Simulation summary

When Nb3B2 [P4/mbm] is calculated with rSCAN (remark: doubtful: it includes the strain energy of another functional's geometry), the formation energy per atom is -0.7 eV atom⁻¹. We ran SevenNet-l3i5 (machine-learned potential) on MoW4 [Fmmm] and found that its formation energy per atom is 0.0 eV atom⁻¹. When Li18Si7Ge [P3m1] is calculated with DFT-PBE, the formation energy per atom is -0.3 eV atom⁻¹. When B5N2P3 [Imm2] is calculated with DFT (LDA) (remark: doubtful: it includes the strain energy of another functional's geometry), the formation energy per atom is -0.5 eV atom⁻¹.